RPBE run on diffusion of P along the (10-11)[1-210] symmetric tilt GB in hcp Ru (remark: the same calculation in r2SCAN missed its lab check) finished: activation energy for migration of the P–vacancy pair on Ru sites along [1-210] = 1.93 eV, activation energy for migration of the P–vacancy pair on Ru sites along [10-1-2] = 2.24 eV, Em of the P interstitial/interstitialcy along [1-210] = 1.25 eV, Em of the P interstitial/interstitialcy along [10-1-2] = 2.42 eV